Simulation summary

## α-cristobalite SiO2(101) with 4.9 single silanols per nm², surface O atom (bonded to H and Si, and to Ru of the adsorbate; level with the adsorbate-free surface's top heavy atom) beside the adsorbed product of the step O-Ru(C5H5)(CO)2* + H2O → O-Ru(OH)(CO)2* + CpH (earlier: RuCpEt(CO)2 binds at O-H and loses Et as C2H6), coverage 0.61 per nm²
r²SCAN+rVV10 results
remark: the product may have lower forms
bond length d(O-H): 0.97 Å
bond length d(O-Si): 1.68 Å
d(O–Ru_ads): 2.25 Å